Calculated properties

formula & symmetry & method & result \\
\hline
ThIn3 & Pm-3m & DFT (r2SCAN) & CIE L* 87; color coordinate a* -4; b* coordinate in CIELAB colour space 2; chroma C* 5 \\
SrLa$_{6}$In$_{5}$ intermetallic & Immm & DFT (r2SCAN) & E$_{f}$ -0.51 eV/atom \\